Calculated properties

amorphous SiO2 with 4.1 OH per nm², dichlorobis(cyclopentadienyl)hafnium adsorbed on a full inhibitor layer of (dimethylamino)trimethylsilane (bound by SiMe3(NMe2) + H* → SiC3H9* + C2H7N; 2.8 per nm²), less one molecule per cell,, 1.45 nm² cell, gas at 10 Pa
functional: transition-state theory on optB88-vdW//r²SCAN+rVV10
remark: not checked against measurements; one patch of a glass that a learned potential made; the slab has a lower form; with estimated vibrations
log10 of the equilibrium site occupancy (fraction of sites) by the intact molecule at 250 °C, neglecting reactions: -4.0

amorphous Si₃N₄ surface with 4.3 NH₂ nm⁻² and 4.3 NH nm⁻², SiH2I2 adsorbed, 1.16 nm² cell, gas at 10 Pa
functional: transition-state theory on rev-vdW-DF2//r²SCAN+rVV10
remark: not checked against measurements; one patch of a glass that a learned potential made; the adsorbed molecule has a nearly broken bond; the slab has a lower form
log10 of the equilibrium site occupancy (fraction of sites) by the intact molecule at 250 °C, neglecting reactions: -6.0